Q: What does r2SCAN+rVV10 give for Na₃Li₂Hg₃ (No. 193)?
A: The volume is 22.9 Å³ per atom.

Task: estimate the r2SCAN result for Ba₆AgInN₂ (No. 187).
Answer: root mean square Fermi velocity 2.81 10⁵ m/s